DFT results

Crystal, Case, Functional, Remark, ΔEB(P 2p3/2) relative to P bound to 3 H in PH₃(g) [eV], Initial-state component of the P 2p3/2 binding energy shift with respect to P coordinated by 3 H atoms in gaseous PH₃ [eV], Final-state contribution to the P 2p3/2 core-level shift relative to P bonded to 3 H in gas-phase PH₃ [eV]
amorphous Al₂O₃ bearing 7.2 OH groups per square nanometer, "P atom (bonded to 3 H, and to Al of the surface) of intact adsorbed PH3, adsorbate coverage of 0.90 per nm²", r2SCAN ΔSCF on r2SCAN+rVV10 geometries, "not checked against measurements; one small patch, and a learned potential made the glass; the surface is metastable, as it has a lower form", 0.09, 1.26, -1.17